PET-OMat-S (machine-learned potential) predicts that GdYPt₂Sb₂ (space group R3m) has a cell volume per atom of 24.4 Å³/atom.
r2SCAN meta-GGA predicts that Hg₃Sb (space group Pmmm) has a computed VBM–CBM gap of 0.00 eV.